Calculated properties

1. amorphous InGaZnO4 quenched at 3 K/ps, Zn atom (bonded to 4 O; 3.72 Å from the defect) at interstitial H (charge -1; as a hydroxyl; nearest metals Ga at 2.5 Å, Zn at 2.5 Å, In at 2.6 Å, In at 2.6 Å and Zn at 3.3 Å): r2SCAN (remark: not checked against measurements; a learned potential made the glass; it may ionize in a larger cell; metals trap two of the electrons, and in HSE06 such forms are almost never as stable as charge +1; without the cell's charged background, about 0.2 eV higher per unit of positive charge; with the core hole its sign may differ) initial-state Zn 1s core-level binding energy shift relative to the Zn average in the defect-free film -0.05 eV, Zn 1s binding energy shift without final-state effects, relative to the same atom in the absence of the defect -0.06 eV